{"formula": "Cs2Au2Sn", "sg": "Fdd2", "xc": "mBJ", "computed difference between the lowest direct gap and the fundamental band gap in mBJ [eV]": 0.09}
{"formula": "tetragonal TcCo2Zn", "sg": "I4/mmm, tetragonal", "xc": "PBEsol", "enthalpy of formation [eV per atom]": 0.08}